With DFT (r2SCAN), we obtain for an ordered alloy with Ge substituting for 1 of 16 Mo atoms in Mo in Im-3m, #229 (Mo15Ge (Pm-3m), neutral cell, [100] uniaxial tension with lateral and shear stresses relaxed) a length of the most stretched Mo–Mo bond at 12.5% tensile strain of 3.595 Å, a length of the most stretched Mo–Mo bond at 15% tensile strain of 3.676 Å and a length of the most stretched Mo–Mo bond at 17.5% tensile strain of 3.707 Å.